Fe8RhS8 (Fmmm) by HSE06 => calculated energy band gap 0.3 eV